{"formula": "CaCo₂Si₂", "sg": "I4/mmm", "xc": "r²SCAN+rVV10", "net magnetization [Bohr magnetons per atom]": 0.00}
{"formula": "Zr₆PtSb₂", "sg": "P6̄2m", "xc": "r2SCAN", "hyperbolic bandwidth [eV]": 0.00, "CIE 1976 a,b chroma": 6, "L* value": 79, "color coordinate a*": -2, "CIE 1976 colour parameter b*": 6, "lowest plasma energy ħω_p over all polarisations [eV]": 1.82}
{"formula": "RbKF6", "sg": "I422", "xc": "r²SCAN+rVV10", "average volume per atom [A^3/atom]": 16.3}
{"formula": "Ca2ScSbO6", "sg": "P21/c", "xc": "r2SCAN", "bulk modulus [GPa]": 163}